GGA-PBEsol run on ZrHfBa2O6 (R-3m, No. 166), in the Pb2HfZrO6 lattice finished: average nearest-neighbor distance ⟨d_NN⟩ = 2.238 Å, avg. NN distance at the Ba site (3 neighbors) = 2.919 Å
GGA-PBE run on SiO2 (P6222) finished: energy difference ΔE with respect to the P3121 phase = 2.22 meV/atom
PBE0@PBE run on MgCd5S6 (Cm, No. 8) finished: computed band gap = 3.08 eV
LDA run on Ge2As2Te5 (P-3m1), -3% biaxial strain in the (0001) plane, other dimensions held finished: computed band gap = 0.00 eV